When Sc3Al2N5 (C2/m) is calculated with r2SCAN, the mean nearest-neighbour (NN) distance of aluminum for a coordination number of 6 is 2.115 angstrom.